| formula | space group | functional | remark | energy of mixing ΔE_mix (reference states: Sc3Ni2Cu3 and Sc3Pt2Cu3, both in space group P-62m) [meV/atom] |
|---|---|---|---|---|
| Cu3PtNiSc3 | P-62c | OFR2 | doubtful: it includes the strain energy of another functional's geometry | 11.07 |